1. V2CrBaAgNaO8 [P3m1, trigonal]: DFT-r2SCAN net magnetization 0.29 μB per atom
2. manganese monoselenide [Cmcm, orthorhombic]: DFT-HSE06 (remark: not the ground state) net magnetization 2.50 μB per atom
3. delafossite CuSmO2: DFT-HSE06 net magnetization 1.25 μB per atom
4. V2CrCN2 [I4/mmm, tetragonal]: PBEsol+SOC (remark: not the ground state) net magnetization 0.19 μB per atom
5. VTiMoS6 [P3m1]: r2SCAN+D3(BJ) net magnetization 0.11 μB per atom
6. PtCo3 [P-6m2, hexagonal]: DFT (LDA) net magnetization 1.29 μB per atom
7. RuSrBa2O6 [I4/m, tetragonal]: DFT-PBEsol net magnetization 0.20 μB per atom
8. OsSc2LiO6 [P21/c, monoclinic]: r2SCAN-L net magnetization 0.30 μB per atom
9. trinickel silicide [Fm-3m, cubic], at the lattice parameters of Mn3Si: AM05+SOC net magnetization 0.00 μB per atom
10. CuPt4CoRu2 [P4/mmm, tetragonal], ε_biax = -1.5% in the (001) plane, all other strains zero: DFT-HSE06 net magnetization 0.92 μB per atom
11. SnIn3Ni12 [P4/mmm, tetragonal]: DFT-PBEsol net magnetization 0.13 μB per atom
12. Ag3Fe [Pm-3m, cubic]: DFT (LDA) (remark: not the ground state) net magnetization 0.70 μB per atom